Simulation summary

We ran LDA on polar Pca2₁ ZrO2 with cation-site fractions of 3.12% Ga and 3.12% V (relaxed lattice parameters and positions (zero stress), one Zr30GaVO64 SQS, no configurational averaging) (remark: not checked against measurements) and found that its a is 5.221 Å, its cell parameter b is 5.003 Å and its c-axis lattice constant is 5.022 Å. When polar orthorhombic (Pca21) HfO2 with Ca on 3.12% of the cation sites and W on 3.12% of the cation sites (stress-free, one quasi-random Hf30CaWO64 cell) is calculated with PBEsol (remark: not checked against measurements), the a is 5.233 Å, the cell parameter b is 5.022 Å and the c-axis lattice constant is 5.049 Å. We ran r2SCAN+rVV10 on B+La co-substituted AlN in the zinc blende structure (cation site fractions: B 4.17%, La 4.17%) (relaxed lattice parameters and positions (zero stress), one Al44B2La2N48 SQS, no configurational averaging) (remark: not checked against measurements) and found that its a is 4.385 Å. We ran r²SCAN on layered hexagonal AlN (layers constrained to be planar) doped with 12.5% Ca on the cation sublattice and charge-compensated by 4.17% vacancies on the N sublattice (relaxed lattice parameters and positions (zero stress), one Al42Ca6N46 SQS, no configurational averaging) (remark: not checked against measurements) and found that its a is 3.359 Å and its c-axis lattice constant is 4.280 Å. We ran PBEsol on HfO2:Se in the polar Pca21 orthorhombic phase, 1.56% anion-site substitution (Hf32O63Se cell at its equilibrium lattice parameters) (remark: not checked against measurements) and found that its a is 5.250 Å, its cell parameter b is 5.043 Å and its c-axis lattice constant is 5.053 Å. We ran PBEsol on wurtzite ZnS doped with 50% Cd on the cation sites (relaxed lattice parameters and positions (zero stress), one Zn24Cd24S48 SQS, no configurational averaging) (remark: not checked against measurements) and found that its a is 3.950 Å and its c-axis lattice constant is 6.454 Å. In experiments on CoAl (CsCl type, Pm-3m) at ambient pressure, a = 2.86 Å. When CoAl (cobalt aluminide) in Pm-3m (isobaric, 8 GPa hydrostatic pressure) is calculated with PBEsol, the lattice constant a is 2.788 Å. We ran PBEsol on polar Pca2₁ ZrO2 with cation-site fractions of 3.12% La and 3.12% V (relaxed lattice parameters and positions (zero stress), one Zr30LaVO64 SQS, no configurational averaging) (remark: not checked against measurements) and found that its a is 5.288 Å, its cell parameter b is 5.065 Å and its c-axis lattice constant is 5.088 Å. When phosphorus-substituted AlN in the layered hexagonal structure held planar, with 2.08% of anion sites occupied by P (Al48PN47 cell at its equilibrium lattice parameters) is calculated with LDA (remark: not checked against measurements), the a is 3.290 Å and the c-axis lattice constant is 4.145 Å. When layered hexagonal phase of GaN containing zinc at 16.7% and hafnium at 16.7% of the cation sites, constrained to stay flat (pinned to the wurtzite polymorph's (0001) surface mesh, biaxial in-plane strain of +2%, cation disorder from a single Ga32Zn8Hf8N48 SQS) is calculated with r2SCAN+rVV10 (remark: not checked against measurements), the a is 3.324 Å and the c-axis lattice constant is 4.821 Å. When layered hexagonal phase of Al0.75Sc0.25N containing zinc at 8.33% and hafnium at 8.33% of the cation sites, constrained to stay flat (relaxed lattice parameters and positions (zero stress), one Al28Sc12Hf4Zn4N48 SQS, no configurational averaging) is calculated with r2SCAN+rVV10 (remark: not checked against measurements), the a is 3.444 Å and the c-axis lattice constant is 4.341 Å. When polar o-Hf0.5Zr0.5O2 co-doped with cation-site Y (12.5%) and anion-site F (6.25%) (relaxed lattice parameters and positions (zero stress), one Hf14Zr14Y4O60F4 SQS, no configurational averaging) is calculated with r²SCAN (remark: not checked against measurements), the a is 5.302 Å, the cell parameter b is 5.093 Å and the c-axis lattice constant is 5.130 Å.